DFT results

Formula & System & Method & Remark & Result \\
\hline
amorphous Al2O3 with 7.2 F per nm² & surface Al atom (bonded to 2 O and F, and to C of the adsorbate; 0.9 Å below the adsorbate-free surface's top heavy atom) beside reacted AlMe3 (split into C2H6Al (on F) and CH3 (on Al)), coverage 0.90 per nm² & PBEsol ΔSCF on r2SCAN+rVV10 geometries & its lab check passed, but had no case like this; one small patch, and a learned potential made the glass; the surface is metastable, as it has a lower form; its calibration, in a metal, may not carry over; other products may be lower & Al 2p3/2 core-electron binding energy (CEBE) from the adsorbate-free substrate's vacuum level on a scale anchored to one measured line 80.51 eV \\
clean Al(111) surface & surface Al atom (bonded to 7 Al, and to Cl and Mo of the adsorbate; 0.3 Å above the adsorbate-free surface's top heavy atom) beside the adsorbed product of the step MoCl5 → MoCl4* + Cl*, surface coverage 0.91 nm⁻² & RPBE ΔSCF on r2SCAN+rVV10 geometries & its lab check passed, but had no case like this; the product may have lower forms & Fermi-referenced Al 2p3/2 XPS binding energy calibrated to a single measured peak 73.20 eV; Al 2p3/2 binding energy shift relative to the substrate peak 0.55 eV \\
bare NiAl (110) substrate & surface Al atom (bonded to 6 Ni and 2 Al, and to O of the adsorbate; 0.2 Å above the adsorbate-free surface's top heavy atom; one of 2 alike) beside intact adsorbed Ti(OMe)4, surface coverage 1.08 nm⁻² & r2SCAN ΔSCF on r2SCAN+rVV10 geometries & its lab check passed, but had no case like this; its calibration, in a metal, may not carry over & Fermi-referenced Al 2p3/2 XPS binding energy calibrated to a single measured peak 72.87 eV \\
bare RuAl (110) substrate & surface Al atom (bonded to 6 Ru and 2 Al, and to O of the adsorbate; level with the adsorbate-free surface's top heavy atom) beside reacted SOCl2 (split into OS (on Al and Ru) and 2 × Cl (on Al and Ru)), surface coverage 1.00 nm⁻² & RPBE ΔSCF on r2SCAN+rVV10 geometries & its lab check passed, but had no case like this; its calibration, in a metal, may not carry over; other products may be lower & Fermi-referenced Al 2p3/2 XPS binding energy calibrated to a single measured peak 72.33 eV \\
AlN(0001) with 0.75 F per top-layer Al atom & surface Al atom (bonded to F and 3 N; 1.8 Å below the adsorbate-free surface's top heavy atom; Al-F 1.80 Å, Al-N 1.88 Å) beside reacted HCl (split into Cl (on Al) and H (on F)), surface coverage 1.00 nm⁻² & HSE06 ΔSCF on r2SCAN+rVV10 geometries & its lab check passed, but had no case like this; the slab has an unscreened polarization field; the slab's own field lowers the top's lines by roughly 0.55 eV against the substrate's; its calibration, in a metal, may not carry over; other products may be lower & Al 2p3/2 core-electron binding energy (CEBE) from the adsorbate-free substrate's vacuum level on a scale anchored to one measured line 80.60 eV \\
non-crystalline SiO₂ carrying 4.1 Si-CH₃ terminations per nm² of surface & Al atom (bonded to 3 C, and to O of the surface) of intact adsorbed AlEt3, surface coverage 0.69 nm⁻² & r2SCAN ΔSCF on r2SCAN+rVV10 geometries & its lab check passed, but had no case like this; one small patch, and a learned potential made the glass; its calibration, in a metal, may not carry over; at best metastable, as a reacted form is lower & Al 2p3/2 core-electron binding energy (CEBE) from the adsorbate-free substrate's vacuum level on a scale anchored to one measured line 76.97 eV \\